Relaxed structures from a DFT study of Y on Ga's site at the threading mixed (a+c) dislocation in GaN (P63mc)

They can include metastable forms and reference structures, such as a clean host or a free molecule. Learned potentials proposed many of the starting structures, and made any amorphous part.

The defect in the dipole's cell (Ga335N336Y, charge +1, net moment 1 μB), relaxed in r2SCAN:
672
Lattice="19.2073 -19.3712 2.4399 18.9034 19.3712 -3.2153 0 0 10.3674" pbc="T T T"
N 16.958 11.985 -1.863
N 21.719 9.212 -1.759
N 20.173 11.98 -1.751
N 23.339 11.995 -1.784
N 15.479 14.833 -1.811
N 18.728 14.763 -1.659
N 21.92 14.762 -1.635
Ga 28.057 7.482 -1.45
Ga 13.68 10.15 -1.548
N 17.449 17.568 -1.452
Ga 15.3 7.281 -1.376
Ga 26.452 10.179 -1.351
N 20.624 17.535 -1.437
Ga 16.898 10.108 -1.27
Ga 15.342 12.931 -1.314
Ga 24.927 7.433 -1.162
Ga 23.304 10.162 -1.163
Ga 24.937 12.923 -1.178
Ga 18.556 7.346 -1.129
Ga 21.769 7.389 -1.063
Ga 20.12 10.13 -1.138
Ga 18.576 12.892 -1.125
Ga 21.776 12.907 -1.084
Ga 26.662 4.743 -1.047
Ga 17.158 15.692 -1.002
Ga 20.35 4.614 -0.894
Ga 23.535 4.652 -0.904
Ga 20.36 15.67 -0.939
Ga 28.568 2.057 -0.768
Ga 25.454 1.918 -0.653
Ga 19.082 18.451 -0.721
Ga 32.435 0.904 -0.632
Ga 35.374 0.973 -0.646
Ga 19.146 1.825 -0.611
Ga 22.304 1.868 -0.609
Ga 30.291 -0.561 -0.479
N 32.685 4.883 -0.52
Ga 21.06 -0.925 -0.284
Ga 24.214 -0.892 -0.302
Ga 27.345 -0.826 -0.312
N 7.075 4.638 -0.285
Ga 34.214 3.845 -0.173
Ga 12.851 0.541 -0.124
N 10.352 4.571 -0.112
N 8.859 7.388 -0.064
Ga 26.21 -3.649 0.035
Ga 9.879 0.844 0.031
Ga 3.565 0.919 0.042
Ga 6.728 0.914 0.035
N 31.31 -4.405 0.127
Y 31.28 3.276 0.061
N 10.524 10.195 0.102
N 12.12 7.315 0.222
Ga 16.798 -3.788 0.314
Ga 29.485 -3.597 0.258
Ga 5.44 3.695 0.256
Ga 8.65 3.663 0.329
Ga 28.018 -6.401 0.364
N 13.72 4.402 0.407
Ga 7.206 6.464 0.45
N 13.725 10.167 0.425
N 28.037 7.422 0.485
Ga 11.926 3.571 0.559
Ga 10.427 6.406 0.641
N 15.334 7.274 0.597
N 26.42 10.172 0.591
Ga 31.275 -6.311 0.732
N 12.202 -4.752 0.72
N 16.922 10.113 0.696
N 15.376 12.956 0.652
Ga 15.404 -6.565 0.824
N 18.577 7.325 0.834
N 24.922 7.409 0.784
N 20.123 10.13 0.819
N 23.289 10.162 0.788
N 18.575 12.911 0.834
N 24.897 12.944 0.77
N 10.64 -7.414 0.884
N 17.14 4.501 0.937
N 26.651 4.673 0.891
N 21.777 7.371 0.891
Ga 12.083 9.192 0.87
N 21.752 12.925 0.87
N 33.482 -1.662 0.994
N 23.549 4.621 1.047
N 29.846 4.662 1.008
Ga 13.676 6.28 1.021
Ga 29.67 6.582 0.998
N 17.132 15.723 0.957
N 20.322 15.702 1.017
N 20.38 4.58 1.066
Ga 28.036 9.266 1.079
Ga 13.699 12.036 1.076
N 7.549 -7.378 1.245
Ga 13.846 -4.043 1.179
N 28.629 1.965 1.185
Ga 15.281 9.162 1.194
N 19.036 18.491 1.232
Ga 12.277 -6.562 1.329
N 9.221 -4.653 1.266
Ga 33.129 -3.557 1.256
N 35.333 1.027 1.313
N 32.187 1.331 1.284
N 19.177 1.781 1.348
N 22.341 1.835 1.348
N 25.499 1.872 1.305
N 30.303 -0.634 1.447
N 16.017 1.635 1.358
Ga 16.96 6.395 1.413
Ga 26.53 6.528 1.375
Ga 18.517 9.193 1.413
Ga 24.89 9.25 1.366
Ga 16.94 11.969 1.352
Ga 23.343 11.993 1.45
Ga 15.458 14.782 1.398
Ga 10.696 -9.208 1.509
N 6.156 -4.602 1.497
Ga 21.724 9.225 1.471
Ga 20.161 11.973 1.475
N 11.2 -1.975 1.563
N 27.375 -0.874 1.641
Ga 15.615 3.506 1.596
Ga 28.188 3.78 1.579
Ga 20.201 6.45 1.565
Ga 23.387 6.482 1.551
Ga 18.705 14.739 1.562
Ga 21.903 14.746 1.594
N 8.053 -1.843 1.682
N 14.767 -1.362 1.704
N 17.911 -1.053 1.726
N 21.09 -0.962 1.673
N 24.248 -0.926 1.653
Ga 35.146 -0.863 1.738
Ga 25.15 3.735 1.73
Ga 9.161 -6.488 1.783
Ga 10.827 -3.811 1.847
N 4.89 -1.829 1.756
N 12.834 0.572 1.806
Ga 18.82 3.653 1.757
Ga 22.009 3.7 1.793
N 34.046 3.868 1.766
Ga 17.429 17.53 1.776
Ga 20.599 17.511 1.79
Ga 32.12 -0.633 1.928
N 19.881 -3.744 2.021
N 23.038 -3.713 1.951
N 26.242 -3.688 1.996
N 3.584 0.944 1.997
N 6.75 0.943 1.99
N 9.894 0.887 1.982
Ga 27.117 0.996 2.035
Ga 30.227 1.242 2.042
N 23.066 -14.726 2.111
Ga 7.762 -3.7 2.134
Ga 17.674 0.832 2.111
Ga 20.808 0.911 2.093
Ga 23.961 0.945 2.074
Ga 33.835 2.008 2.119
N 19.906 -14.719 2.167
N 24.823 -11.974 2.245
N 21.626 -6.487 2.185
N 24.817 -6.468 2.173
N 29.502 -3.601 2.202
N 5.458 3.72 2.214
N 30.742 4.116 2.151
N 16.822 -14.647 2.322
N 21.626 -11.98 2.253
N 20.094 -9.241 2.343
N 23.268 -9.229 2.254
N 26.485 -9.21 2.319
N 28.055 -6.422 2.329
N 16.776 -3.873 2.251
Ga 4.627 -3.688 2.254
Ga 14.655 0.579 2.252
N 8.679 3.699 2.292
N 18.475 -11.958 2.399
N 18.48 -6.526 2.363
Ga 19.559 -1.881 2.444
Ga 22.715 -1.845 2.396
Ga 25.869 -1.814 2.398
Ga 29.021 -1.735 2.386
Ga 12.88 -1.398 2.408
Ga 9.702 -0.998 2.385
Ga 6.516 -0.926 2.448
N 7.227 6.485 2.41
Ga 19.613 -18.455 2.51
Ga 16.396 -2.028 2.533
Ga 3.343 -0.922 2.483
N 11.959 3.596 2.517
N 16.944 -9.232 2.596
N 10.462 6.426 2.607
Ga 21.476 -15.684 2.709
N 15.341 -11.889 2.696
N 31.343 -6.31 2.71
Ga 21.493 -4.624 2.691
Ga 24.665 -4.598 2.674
Ga 11.562 1.699 2.716
Ga 2.036 1.849 2.721
Ga 8.381 1.819 2.723
Ga 5.206 1.852 2.705
Ga 32.514 4.794 2.657
Ga 18.352 -15.671 2.809
Ga 23.217 -12.91 2.841
Ga 23.234 -7.378 2.841
N 15.341 -6.543 2.762
Ga 27.917 -4.531 2.809
N 12.118 9.187 2.842
Ga 20.057 -12.915 2.917
Ga 21.693 -10.155 2.925
Ga 24.869 -10.134 2.907
Ga 20.088 -7.407 2.942
Ga 26.437 -7.345 2.904
Ga 18.392 -4.674 2.855
Ga 7.092 4.611 2.938
N 29.527 6.627 2.941
Ga 28.082 -10.125 3.037
N 13.785 -9.219 2.998
N 13.725 -3.767 2.998
N 13.738 6.292 2.999
N 27.959 9.276 3.018
N 13.72 12.049 3.049
Ga 16.929 -12.861 3.124
Ga 18.55 -10.152 3.095
Ga 29.677 -7.292 3.144
Ga 10.356 4.527 3.101
N 12.182 -11.884 3.185
Ga 16.972 -7.421 3.223
N 33.113 -3.541 3.205
Ga 8.846 7.37 3.153
N 15.312 9.161 3.166
N 12.21 -6.513 3.268
Ga 15.318 -4.705 3.323
N 26.454 6.489 3.317
N 24.855 9.234 3.313
Ga 10.487 10.177 3.314
N 16.962 11.978 3.318
Ga 15.42 -10.115 3.42
N 10.633 -9.195 3.446
Ga 31.369 -4.456 3.372
N 16.986 6.375 3.379
Ga 12.079 7.287 3.432
N 18.532 9.187 3.374
N 21.716 9.213 3.424
N 20.173 11.98 3.432
N 23.338 11.995 3.4
N 15.489 14.812 3.367
Ga 13.83 -12.782 3.52
N 15.546 3.519 3.532
N 28.102 3.74 3.492
N 20.19 6.424 3.522
N 23.347 6.448 3.501
N 18.728 14.761 3.524
N 21.921 14.761 3.548
Ga 13.758 4.413 3.645
Ga 29.639 4.849 3.65
Ga 13.679 10.146 3.636
Ga 13.839 -7.424 3.661
N 9.1 -6.455 3.725
N 35.101 -0.817 3.688
N 18.777 3.622 3.715
N 21.958 3.656 3.747
N 25.079 3.682 3.678
Ga 28.017 7.509 3.734
N 20.625 17.532 3.747
N 17.448 17.562 3.735
N 10.731 -3.73 3.782
N 32.084 -0.556 3.847
Ga 15.298 7.28 3.807
Ga 26.443 10.187 3.832
Ga 12.268 -10.092 3.858
N 30.241 1.314 3.945
Ga 16.899 10.104 3.913
Ga 15.347 12.92 3.865
Ga 12.348 -4.713 3.966
N 20.759 0.862 4.046
N 23.91 0.894 4.028
N 27.084 0.966 3.993
Ga 24.913 7.433 4.021
Ga 20.118 10.13 4.045
Ga 23.3 10.163 4.021
Ga 24.934 12.926 4.005
Ga 10.707 -7.401 4.13
N 7.695 -3.654 4.079
N 17.627 0.793 4.06
N 33.808 2.082 4.055
Ga 26.604 4.728 4.141
Ga 18.553 7.345 4.054
Ga 21.762 7.389 4.12
Ga 18.577 12.89 4.058
Ga 21.775 12.907 4.1
N 4.576 -3.653 4.205
Ga 33.468 -1.736 4.225
N 14.618 0.553 4.185
Ga 17.089 4.553 4.15
Ga 17.156 15.686 4.179
Ga 20.36 15.669 4.244
N 22.669 -1.894 4.35
N 28.97 -1.785 4.333
N 12.826 -1.323 4.343
N 9.643 -0.947 4.344
Ga 20.341 4.613 4.289
Ga 23.51 4.651 4.282
N 19.51 -1.934 4.399
N 25.83 -1.861 4.351
N 3.291 -0.883 4.437
N 6.457 -0.882 4.404
N 19.614 -18.419 4.466
Ga 7.58 -7.385 4.484
Ga 9.251 -4.681 4.51
N 16.395 -2.104 4.483
Ga 35.32 0.978 4.543
Ga 25.452 1.91 4.528
Ga 28.582 2.079 4.463
Ga 19.082 18.448 4.46
N 21.446 -4.664 4.642
N 24.642 -4.629 4.634
Ga 32.151 1.321 4.628
Ga 15.99 1.713 4.58
Ga 19.144 1.825 4.572
Ga 22.301 1.866 4.575
N 32.488 4.811 4.627
N 21.472 -15.66 4.663
Ga 6.152 -4.62 4.732
Ga 30.314 -0.546 4.709
N 11.499 1.783 4.673
N 1.986 1.886 4.673
N 5.16 1.89 4.659
N 8.34 1.866 4.679
N 18.298 -15.638 4.76
N 23.222 -12.893 4.796
N 23.217 -7.392 4.796
N 18.318 -4.731 4.799
N 27.917 -4.568 4.778
Ga 11.148 -2.064 4.796
N 20.04 -12.902 4.867
N 21.677 -10.153 4.876
N 24.876 -10.129 4.865
N 20.045 -7.427 4.889
N 26.444 -7.355 4.867
Ga 8.023 -1.877 4.909
Ga 14.738 -1.278 4.942
Ga 17.888 -0.991 4.949
Ga 21.061 -0.926 4.9
Ga 24.217 -0.896 4.881
Ga 27.354 -0.83 4.869
Ga 34.099 3.829 4.944
N 7.072 4.638 4.899
N 18.511 -10.157 5.04
N 28.107 -10.121 5.003
Ga 4.863 -1.852 4.984
N 16.886 -12.855 5.068
N 29.715 -7.303 5.118
Ga 12.85 0.54 5.06
N 10.35 4.571 5.072
N 8.858 7.388 5.12
Ga 18.083 -17.501 5.228
N 16.903 -7.451 5.165
Ga 23.011 -3.684 5.179
Ga 26.211 -3.651 5.22
Ga 9.879 0.843 5.214
Ga 3.561 0.92 5.226
Ga 6.727 0.914 5.219
Ga 23.092 -14.753 5.341
N 15.204 -4.792 5.26
N 31.317 -4.416 5.318
Ga 19.866 -3.707 5.254
N 10.523 10.195 5.285
Ga 19.927 -14.753 5.404
N 15.36 -10.125 5.361
Ga 21.623 -6.465 5.418
Ga 24.798 -6.444 5.4
Ga 29.488 -3.59 5.442
Ga 5.435 3.695 5.439
N 12.119 7.314 5.406
N 13.74 -12.742 5.461
Ga 21.649 -11.993 5.487
Ga 24.83 -11.984 5.471
Ga 23.27 -9.222 5.484
Ga 26.469 -9.205 5.542
Ga 28.019 -6.402 5.55
Ga 16.798 -3.787 5.497
Ga 8.649 3.662 5.513
Ga 16.801 -14.695 5.584
Ga 18.51 -11.985 5.638
Ga 20.116 -9.238 5.581
N 13.767 -7.447 5.599
Ga 18.5 -6.5 5.605
N 13.718 4.402 5.59
N 29.603 4.832 5.594
Ga 7.204 6.464 5.633
N 13.724 10.164 5.609
Ga 11.925 3.571 5.742
N 27.976 7.497 5.667
N 12.197 -10.08 5.795
Ga 16.988 -9.247 5.841
Ga 31.204 3.822 5.792
Ga 10.426 6.405 5.824
N 15.333 7.273 5.781
N 26.404 10.197 5.777
N 15.383 12.937 5.834
Ga 15.394 -11.939 5.949
Ga 31.275 -6.32 5.917
N 12.203 -4.751 5.904
N 16.923 10.107 5.879
Ga 15.403 -6.565 6.007
N 18.575 7.324 6.018
N 24.903 7.419 5.968
N 20.12 10.13 6.003
N 23.282 10.168 5.971
N 18.574 12.909 6.018
N 24.89 12.954 5.954
N 10.638 -7.409 6.068
N 17.138 4.501 6.121
N 26.608 4.697 6.089
Ga 29.637 6.671 6.054
N 21.771 7.373 6.075
Ga 12.081 9.191 6.053
N 21.75 12.927 6.053
N 17.132 15.715 6.141
Ga 13.85 -9.234 6.236
N 33.49 -1.715 6.178
N 23.536 4.624 6.235
Ga 13.675 6.279 6.205
N 20.322 15.701 6.2
N 20.375 4.58 6.25
Ga 28.02 9.306 6.274
Ga 13.699 12.033 6.26
Ga 12.273 -11.852 6.449
N 7.545 -7.373 6.426
N 9.221 -4.651 6.449
Ga 13.846 -4.043 6.361
Ga 33.128 -3.594 6.413
N 28.645 2.021 6.428
Ga 15.281 9.161 6.378
N 19.034 18.49 6.415
Ga 12.276 -6.561 6.513
N 35.357 1.02 6.501
N 16.017 1.635 6.541
N 19.176 1.781 6.531
N 22.339 1.835 6.532
N 25.495 1.88 6.485
Ga 24.882 9.259 6.549
Ga 16.944 11.96 6.538
N 30.28 -0.547 6.637
N 32.272 1.222 6.578
Ga 28.21 3.852 6.641
Ga 16.958 6.395 6.597
Ga 26.515 6.556 6.557
Ga 18.517 9.191 6.597
Ga 23.34 11.997 6.634
Ga 15.471 14.752 6.583
Ga 10.686 -9.205 6.69
N 6.155 -4.6 6.68
N 11.2 -1.974 6.746
Ga 20.198 6.449 6.75
Ga 23.379 6.485 6.736
Ga 21.722 9.226 6.655
Ga 20.161 11.973 6.659
Ga 18.708 14.736 6.746
N 24.246 -0.925 6.836
N 27.366 -0.86 6.816
Ga 15.614 3.506 6.78
Ga 21.903 14.747 6.778
N 4.891 -1.83 6.939
N 8.054 -1.842 6.865
N 14.767 -1.361 6.888
N 17.911 -1.053 6.91
N 21.089 -0.963 6.857
Ga 35.14 -0.865 6.914
Ga 18.818 3.652 6.942
Ga 25.138 3.737 6.917
N 34.131 3.872 6.897
Ga 9.158 -6.485 6.966
Ga 10.827 -3.81 7.03
Ga 32.113 -0.673 7.041
N 12.834 0.572 6.989
Ga 22.003 3.699 6.978
Ga 17.43 17.524 6.956
Ga 20.599 17.51 6.973
N 23.038 -3.713 7.135
N 18.028 -17.459 7.178
N 19.881 -3.746 7.205
N 26.243 -3.681 7.181
N 3.589 0.942 7.18
N 6.752 0.942 7.173
N 9.895 0.887 7.165
Ga 27.134 1.016 7.191
Ga 30.384 1.425 7.243
N 23.058 -14.727 7.295
Ga 7.761 -3.698 7.317
Ga 17.674 0.832 7.295
Ga 20.808 0.91 7.276
Ga 23.964 0.947 7.254
Ga 33.858 2.023 7.275
N 19.884 -14.722 7.351
N 21.622 -11.982 7.437
N 24.822 -11.974 7.429
N 23.267 -9.229 7.438
N 21.626 -6.487 7.369
N 24.818 -6.466 7.357
N 16.777 -3.871 7.434
Ga 4.626 -3.687 7.437
N 29.508 -3.573 7.383
Ga 14.655 0.579 7.436
N 5.463 3.72 7.396
N 16.763 -14.648 7.518
N 20.091 -9.244 7.527
N 26.485 -9.207 7.503
N 18.478 -6.529 7.548
N 28.057 -6.413 7.514
Ga 29.027 -1.69 7.546
N 8.681 3.699 7.475
N 18.465 -11.963 7.582
Ga 19.558 -1.882 7.628
Ga 22.715 -1.844 7.578
Ga 25.871 -1.805 7.579
Ga 12.881 -1.399 7.591
Ga 9.703 -0.997 7.568
Ga 6.516 -0.926 7.632
N 7.228 6.485 7.594
Ga 19.598 -18.451 7.693
Ga 16.396 -2.026 7.716
Ga 3.343 -0.923 7.666
N 11.96 3.596 7.701
N 16.938 -9.24 7.782
N 31.149 3.731 7.778
N 10.463 6.426 7.791
Ga 21.462 -15.683 7.89
N 15.325 -11.914 7.888
N 15.345 -6.538 7.945
N 31.342 -6.315 7.893
Ga 21.493 -4.625 7.874
Ga 24.667 -4.595 7.857
Ga 11.562 1.699 7.899
Ga 2.043 1.848 7.902
Ga 8.382 1.819 7.906
Ga 5.208 1.851 7.888
Ga 32.745 4.775 7.947
Ga 18.313 -15.67 7.986
Ga 23.214 -12.91 8.024
Ga 23.235 -7.378 8.025
Ga 18.392 -4.676 8.038
Ga 27.924 -4.515 7.988
N 29.559 6.629 8.013
N 12.118 9.189 8.026
Ga 20.05 -12.917 8.099
Ga 21.691 -10.156 8.108
Ga 24.869 -10.133 8.09
Ga 20.088 -7.409 8.125
Ga 26.439 -7.34 8.086
Ga 7.095 4.611 8.121
Ga 28.081 -10.124 8.221
N 13.79 -9.205 8.176
N 13.727 -3.764 8.181
N 13.739 6.292 8.183
N 27.974 9.26 8.216
N 13.719 12.055 8.233
Ga 16.922 -12.871 8.314
Ga 18.547 -10.156 8.278
Ga 29.676 -7.292 8.329
Ga 10.357 4.527 8.285
Ga 8.848 7.371 8.337
N 15.312 9.163 8.35
N 12.207 -11.828 8.377
Ga 16.97 -7.426 8.406
N 33.133 -3.596 8.375
Ga 29.809 4.853 8.444
N 12.213 -6.507 8.452
Ga 15.32 -4.701 8.506
N 26.476 6.498 8.501
N 24.859 9.234 8.496
Ga 10.488 10.179 8.498
Ga 15.41 -10.125 8.601
N 10.63 -9.181 8.632
Ga 31.366 -4.459 8.551
N 16.988 6.376 8.563
Ga 12.08 7.288 8.616
N 18.532 9.189 8.558
Ga 13.804 -12.804 8.683
N 15.549 3.52 8.716
N 28.258 3.839 8.712
N 20.195 6.425 8.707
N 23.359 6.449 8.687
Ga 13.845 -7.415 8.843
Ga 13.761 4.414 8.829
N 9.098 -6.447 8.909
N 35.085 -0.831 8.872
N 18.784 3.623 8.9
N 21.975 3.66 8.933
N 25.128 3.694 8.865
N 10.731 -3.727 8.966
N 32.042 -0.763 8.988
Ga 12.278 -10.053 9.052
Ga 12.35 -4.708 9.15
N 17.628 0.793 9.244
N 20.761 0.865 9.23
N 23.915 0.901 9.211
N 27.079 0.978 9.15
N 30.339 1.335 9.21
N 33.831 2.077 9.245
Ga 10.707 -7.389 9.312
N 7.694 -3.651 9.263
Ga 17.093 4.553 9.334
N 4.574 -3.649 9.388
Ga 33.495 -1.856 9.382
N 14.619 0.553 9.369
N 22.668 -1.891 9.533
N 25.825 -1.853 9.534
N 28.943 -1.771 9.499
N 12.826 -1.323 9.527
N 9.643 -0.946 9.528
N 19.628 -18.426 9.648
N 19.51 -1.933 9.582
N 3.289 -0.882 9.62
N 6.456 -0.88 9.587
Ga 7.574 -7.369 9.67
Ga 9.251 -4.675 9.694
N 16.395 -2.104 9.666
N 21.486 -15.661 9.844
N 21.446 -4.663 9.826
N 24.642 -4.626 9.816
Ga 15.991 1.713 9.764
N 5.163 1.891 9.843
N 18.338 -15.644 9.935
Ga 6.149 -4.614 9.917
N 11.5 1.783 9.857
N 1.993 1.887 9.856
N 8.341 1.866 9.863
N 20.048 -12.9 10.049
N 23.226 -12.893 9.979
N 24.877 -10.128 10.048
N 23.218 -7.391 9.979
N 26.444 -7.354 10.05
N 18.318 -4.73 9.983
N 27.915 -4.564 9.958
Ga 11.147 -2.062 9.98
N 21.679 -10.152 10.059
N 20.046 -7.425 10.072
Ga 8.022 -1.875 10.092
Ga 14.738 -1.278 10.126
Ga 17.888 -0.991 10.132
N 18.515 -10.154 10.223
N 28.107 -10.12 10.186
Ga 4.862 -1.851 10.168
N 16.902 -12.851 10.256
N 16.904 -7.45 10.348
N 29.715 -7.3 10.302
Ga 18.098 -17.506 10.397
N 15.203 -4.792 10.444
Ga 19.866 -3.706 10.438
Ga 23.011 -3.682 10.362
Ga 23.1 -14.753 10.524
N 15.361 -10.125 10.54
Ga 19.948 -14.753 10.584
N 13.757 -12.781 10.62
Ga 21.624 -6.463 10.601
Ga 24.798 -6.443 10.584
Ga 16.855 -14.701 10.739
Ga 21.654 -11.991 10.67
Ga 24.833 -11.983 10.655
Ga 23.272 -9.221 10.667
Ga 26.47 -9.205 10.725
Ga 18.521 -11.98 10.822
Ga 20.119 -9.236 10.764
N 13.768 -7.449 10.783
Ga 18.5 -6.499 10.788
N 12.209 -10.088 10.989
Ga 16.99 -9.247 11.022
Ga 15.401 -11.939 11.123
Ga 13.858 -9.233 11.426
Ga 12.309 -11.871 11.613
N 18.051 -17.457 12.354
